First-principles data

compound; system; method; result
Si0.5Ge0.5(100)-(2×1) fully H-terminated on the dimers, with 0.8 Cl per nm² on former H sites; recoil ejection of SiCl from the surface, T = 0 K, supercell area 1.22 nm², one trajectory following a 8.045 eV outward normal recoil of the whole SiCl species, with its Si atom 1.94 Å deeper than the topmost atom and 3 Si–Ge bonds to the surface; r²SCAN molecular dynamics; "magnetic moment within the SiCl's atomic spheres (at 128.96 fs) 0.21 μB; magnetic moment within the SiCl's atomic spheres (at 164.16 fs) 0.23 μB"
α-cristobalite SiO2(101) with a single-silanol density of 4.9 nm⁻², plus 0.6 HCl/nm²; recoil ejection of SiCl from the surface, T = 0 K, supercell area 1.63 nm², one trajectory following a 41.5 eV outward normal recoil of the whole SiCl species, with its Si atom 3.51 Å deeper than the topmost atom and 3 Si–O bonds to the surface; r²SCAN molecular dynamics; "magnetic moment within the SiCl's atomic spheres (at 4.82 fs) 0.00 μB; magnetic moment within the SiCl's atomic spheres (at 9.72 fs) 0.00 μB; magnetic moment within the SiCl's atomic spheres (at 14.73 fs) 0.25 μB; magnetic moment within the SiCl's atomic spheres (at 20.75 fs) 0.29 μB; magnetic moment within the SiCl's atomic spheres (at 26.05 fs) 0.05 μB; magnetic moment within the SiCl's atomic spheres (at 32.43 fs) 0.00 μB"